Calculated properties

crystal & case & functional & remark & Arrhenius E$_{a}$ of the reaction from the adsorbed state at 250 °C [eV] & log10[k(250 °C)/s⁻¹] for the adsorbed precursor state reacting & log10(k$_{rev}$/s⁻¹) at 250 °C & log10 of the fraction of impinging molecules that react at 250 °C \\
\hline
methylated a-SiO$_{2}$ (SiOCH model) with 2.8 Si-CH$_{3}$ and 1.4 OH per nm² & reaction O-H* + Ta(NMe2)5 → O-Ta(NMe2)4* + HNMe2 (Ta(NMe2)5 = pentakis(dimethylamido)tantalum) at a full inhibitor layer of (dimethylamino)trimethylsilane (bound by SiMe3(NMe2) + H* → SiC3H9* + C2H7N; 0.7 per nm²), lateral cell area 1.45 nm², under 10 Pa of gas & transition-state theory on HSE06-D3(BJ)//r²SCAN+rVV10 & not checked against measurements; one patch of a glass that a learned potential made; the slab may have a lower form; with estimated vibrations & 0.94 & 4.8 & 4.8 & -7.3 \\